DFT results

r²SCAN gives cubic SrTiO3 (Pm-3m) with Ta on 12.5% of the Ti sites (2.1×10²¹ cm⁻³) (periodic array of neutral dopants, at the undoped r2SCAN lattice, site symmetry m-3m) (remark: not checked against measurements; forms that distort the whole host were lower) a mean nearest-neighbor distance of Ta of 1.959 Å, a displacement of Ta from the lattice site of 0.00 Å and a mean nearest-neighbor distance of the replaced atom in the undoped host of 1.953 Å.